First-principles data

crystal, symmetry, functional, result
BiInLaSb, "P21/m, No. 11", r2SCAN+rVV10, net spin moment 0.00 μB per atom
BiS (bismuth monosulfide), "Fm-3m, No. 225", GGA-PBEsol, enthalpy of formation -0.13 eV atom⁻¹
Mo2NbKSi6N12, "R32, No. 155", r²SCAN, "max. principal κ_L (300 K, BTE, r2SCAN) 92.34 W/mK"
RhAcLa2O7, "Cmcm, No. 63", r²SCAN, volume per atom 14.8 A^3/atom
Ta3Ir2Si3, Cmcm, "a learned potential, at 300 K with vibrations, on a structure that the potential relaxed and DFT didn't", volume at 300 K from a machine-learned potential including vibrational effects 14.99 A^3/atom
PdMn3Ag4O6, "C2/m, No. 12", r²SCAN, shear modulus μ 40 GPa; elastic modulus 110 GPa
GaAgRb2As2, "Ibam, No. 72", r2SCAN+rVV10, mass density 5.15 g/cm3; energy above the convex hull of competing phases 45 meV atom⁻¹; cohesion energy 2.80 eV atom⁻¹
AlHg2CuTe4, "I-42m, No. 121", HSE, computed E_g^dir 0.96 eV; mass density 6.65 g/cm3; energy above the convex hull of competing phases 10 meV atom⁻¹